Simulation summary

1. reaction Ni(iPr-amd)2* → Ni(CH3CH(CH3)NC(CH2)NCH(CH3)CH3)(iPr-amd)* + H* on Ni/Si-terminated NiSi(111), iPr-amd: N,N'-diisopropylacetamidinate: harmonic transition-state theory on r²SCAN+rVV10//rev-vdW-DF2 (remark: the same calculation in rev-vdW-DF2 missed its lab check on barriers) log10 kf(200 °C) in s⁻¹ 0.7, log10 kf(300 °C) in s⁻¹ 2.7, log10 kf(400 °C) in s⁻¹ 4.1, log10(k_rev/s⁻¹) at 300 °C, per site at unit coverages -8.9, log10 of the probability of reaction per surface impingement from the gas at 300 °C 0.0
2. cyclo[CCH2CCHCHCHCHCH]* → cyclo[CCCH2CCHCHCHCH]* + H* on Si-terminated PtSi(011) (b < a < c): harmonic transition-state theory on r²SCAN+rVV10//rev-vdW-DF2 (remark: the same calculation in rev-vdW-DF2 missed its lab check on barriers) log10 kf(200 °C) in s⁻¹ 1.0, log10 kf(300 °C) in s⁻¹ 3.1, log10 kf(400 °C) in s⁻¹ 4.6, log10(k_rev/s⁻¹) at 300 °C, per site at unit coverages 5.6
3. the reaction TiF2* → TiF* + F* on Al-terminated Al3Ti(110): harmonic transition-state theory on r²SCAN+rVV10//rev-vdW-DF2 (remark: the same calculation in rev-vdW-DF2 missed its lab check on barriers) log10 kf(200 °C) in s⁻¹ 3.4, log10 kf(300 °C) in s⁻¹ 5.2, log10 kf(400 °C) in s⁻¹ 6.5, log10(k_rev/s⁻¹) at 300 °C, per site at unit coverages 9.1
4. the reaction Ni(dmap)* + O* → Ni(CH3N(CH2)CH2CH(CH3)O)* + OH* on Ni(111), dmap: 1-dimethylamino-2-propoxide: harmonic transition-state theory on rev-vdW-DF2 (remark: this method missed its lab check on barriers) 200 °C forward rate constant per site at unit coverages, log10(k/s⁻¹) -1.1, 300 °C forward rate constant per site at unit coverages, log10(k/s⁻¹) 1.4, 400 °C forward rate constant per site at unit coverages, log10(k/s⁻¹) 3.2, log10(k_rev/s⁻¹) at 300 °C, per site at unit coverages 3.3